Ti2Mn2VNiAl2 (P-4m2) by DFT (r2SCAN) → electronic density of states near the Fermi level (within about 0.2 eV) 0.575 states/eV per atom, spin polarization near E_F 9.51 %, maximum spin magnetic moment on a single atom 3.366 Bohr magnetons
TaVSi (P4/nmm) by hybrid DFT (HSE06) → electronic density of states near the Fermi level (within about 0.2 eV) 0.351 states/eV per atom
Fe6CoGe (P4/mmm) by DFT (PBEsol) → electronic density of states near the Fermi level (within about 0.2 eV) 0.808 states/eV per atom, spin polarization near E_F -29.73 %, maximum spin magnetic moment on a single atom 2.389 Bohr magnetons
Sr4Al5Zn (Amm2) by DFT (r2SCAN) → electronic density of states near the Fermi level (within about 0.2 eV) 0.659 states/eV per atom